Formula; Space group; System; Method; Remark; Highest optical phonon frequency at Γ [1/cm]
In2PAs; P-4m2; +2.25% uniaxial strain along [001], other dimensions held; PBEsol; without LO-TO splitting; 284
NbMoW₂S₄Se₄; P6̄m2; -; GFN1-xTB (tight binding); without LO-TO splitting; 397
Sr2AuCrO4; P4/mmm; -; PET-OMat-S (machine-learned potential); "not the ground state; without LO-TO splitting"; 575
alpha-Ti; -; +5.4% shear deformation between [0001] and [11̄00]; r2SCAN; "doubtful: differences from other cells or methods may come from unequal k-meshes, smearings or other settings; without LO-TO splitting"; 179
Fe₆PdPt; P4/mmm; -; PET-OMat-S (machine-learned potential); without LO-TO splitting; 268
Hg₈Te₃Se₂S₃; P4mm; -; SevenNet-0 (machine-learned potential); without LO-TO splitting; 263
SnZrS₄; P3̄m1; -; PET-OMAD-S+D3(BJ) (machine-learned potential); without LO-TO splitting; 357
LiInO₂; P6̄m2; -; MACE-MPA-0 (machine-learned potential); without LO-TO splitting; 593
WMoS2Te2; P3m1; -; PET-OMat-S+D3(BJ) (machine-learned potential); without LO-TO splitting; 426
CuPt-ordered InGaSb₂; -; at 2 GPa; r2SCAN; without LO-TO splitting; 217
Ga₅BAsSb₅; Pmm2; -; PET-OMat-S (machine-learned potential); without LO-TO splitting; 467
chalcopyrite ZnSiAs₂; I4̄2d; -; PET-OMat-S (machine-learned potential); without LO-TO splitting; 382